First-principles data

Compound; Space group; Functional; Remark; Result
ZrGe(001)/InSiTe₃(0001) Schottky contact; -; r²SCAN+rVV10 with HSE06 band edges; this method failed a lab check: a barrier's change between two metals on one substrate; "ΦBn 0.0336 eV; ΦBp 0.840 eV"
tetragonal AlIn₂P₃; I4̄m2, no. 119; r²SCAN+rVV10; -; bulk modulus B 77 GPa
Pnnm RuAs2(101) on Fmmm Cs2P3(111); -; r²SCAN+rVV10; -; "ideal work of separation (W_sep) 0.681 J/m^2; shortest interfacial contact distance 2.41 Å; interface dipole barrier 2.80 eV"
Al-doped Ag at 600 K; -; r²SCAN; -; "Gibbs free energy of grain boundary segregation -0.141 eV; grain boundary segregation energy for the lowest-energy site -0.236 eV; change in crystal volume due to one solute atom -2.46 Å^3"
film of KErS₂(0001) on SrF₂(111); -; r²SCAN+rVV10; -; "ideal work of separation (W_sep) 0.299 J/m^2; shortest interfacial contact distance 2.74 Å; interface dipole barrier -1.25 eV"
GeH on arsenene; -; HSE06 with r²SCAN's spin-orbit shift; -; "calculated band gap of arsenene 2.12 eV; calculated band gap of GeH 1.95 eV"
film of Lu(0001) on ScB₁₂(111); -; r²SCAN+rVV10; -; "ideal work of separation (W_sep) 5.48 J/m^2; shortest interfacial contact distance 2.33 Å; work function difference (Lu minus ScB₁₂) -2.43 eV"
film of Sb(0001) on In₆WO₁₂(112̄0); -; r²SCAN+rVV10; -; "shortest interfacial contact distance 2.11 Å; interface dipole barrier -0.0832 eV"